Task: estimate the HSE06 result for Cs2HgGeSe4 (I-4).
Answer: theoretical band gap 1.92 eV

Task: estimate the PET-MAD-S 1.6 (machine-learned potential) result for cubic Ti-Os-Pb compound TiOs2Pb (Fm-3m).
Answer: bulk modulus 201 GPa

Task: estimate the MEAM (force field) result for Pt3Cu2 (R-3m).
Answer: shear modulus (Hill average) 55.36 GPa, Young's modulus (Hill average) 152.7 GPa, elastic constant C11 339.7 GPa, elastic constant C12 193.0 GPa, elastic constant C13 161.4 GPa and elastic constant C33 234.6 GPa

Task: estimate the LDA result for SbAsTeSe2 (Cm).
Answer: highest zone-centre vibration of the computed cell 220.4 cm⁻¹

Task: estimate the SevenNet-0 (machine-learned potential) result for monoclinic calcium tin fluoride Ca2SnF8 (C2/m).
Answer: volume 14.5 Å³/atom

Task: estimate the HSE06 result for Zn5S4Te (R3m).
Answer: formation energy -0.85 eV/atom

Task: estimate the HSE06 result for orthorhombic magnesium scandium oxide MgSc3O (Pmmm).
Answer: elastic Debye temperature 497.4 K

Task: estimate the PET-OMAD-S (machine-learned potential) result for ScRhZn3Cd (R3m).
Answer: bulk modulus 125 GPa

Q: What does MN12-SX give for 4H hexagonal elemental silver (-2% (0001) biaxial strain)?
A: The density of states within about 0.2 eV of the Fermi level is 0.240 states/eV per atom and the mean Fermi velocity is 15.75 10⁵ m/s.

Task: estimate the PBEsol+DMFT result for tetragonal La-Co-Ag compound LaCo2Ag (P4/mmm).
Answer: largest lasting moment of a d shell in the paramagnet 0.740 μB, largest instantaneous moment of a d shell 1.506 μB and mass enhancement of the quasiparticles 2.385

Q: What does HSE06+BSE give for cubic CaGeO3 perovskite (Pm-3m)?
A: The refractive index at 589 nm with excitons is 2.006.

Q: What does WC give for tetragonal AlBN2 (P-4m2) (at p = 5 GPa)?
A: The theoretical band gap is 2.98 eV.

Q: What does PBEsol give for cubic Ta-Cr-Fe compound Ta2CrFe (Fm-3m) (remark: without LO-TO splitting)?
A: The highest zone-center phonon frequency is 291 cm-1.

Q: What does PBEsol give for cubic La-Ni-Zn compound La2NiZn (Fm-3m)?
A: The elastic constant C44 is 14.36 GPa, the Drude plasma energy (mean over directions) is 5.053 eV, the resistivity times mean free path, ρλ (mean over directions) is 10.28 10⁻¹⁶ Ω m², the Poisson's ratio (Hill average) is 0.383, the longitudinal speed of sound in a polycrystal is 3.378 km/s and the transverse speed of sound in a polycrystal is 1.469 km/s.

Q: What does PBEsol give for monoclinic beryllium manganese sulfide BeMn3S4 (Cm)?
A: The net magnetic moment is 0.00 μB/atom.

Q: What does PBEsol give for cubic Mg-Zr-Ru compound MgZrRu4 (F-43m) (+3% (001) biaxial strain, out-of-plane dimension fixed)?
A: The theoretical band gap is 0.00 eV.

Task: estimate the HSE06 result for tetragonal Mg-Rh-In compound MgRh2In (P4/mmm).
Answer: elastic Debye temperature 396.0 K

Q: What does PET-OMat-S (machine-learned potential) give for K2Pt3Se4 (Fmmm)?
A: The volume is 27.6 Å³/atom.

Q: What does PET-MAD-S 1.6 (machine-learned potential) give for tetragonal Ta-Pd compound Ta3Pd2 (I4/mmm)?
A: The formation energy is -0.28 eV/atom.

Q: What does LDA give for orthorhombic VKBr5Cl (Imm2)?
A: The mean electron effective mass is 1.10 m_e.

Task: estimate the r2SCAN result for tetragonal CuTiGeSi (P4/nmm).
Answer: density 6.162 g/cm³, mean distance to the nearest neighbour 2.507 Å, lattice constant a 3.641 Å, lattice constant c 8.625 Å and mean distance from the Ti site to its 12 nearest neighbours 2.772 Å

Task: estimate the PBEsol result for Rb2AsPSe6 (Imm2).
Answer: volume 30.0 Å³/atom

Task: estimate the HISS result for TiCoIrAl (Pmmm).
Answer: net magnetic moment 0.27 μB/atom

Q: What does HSE06 give for orthorhombic InCd2NaSe2S2 (Fmm2)?
A: The theoretical band gap is 2.21 eV.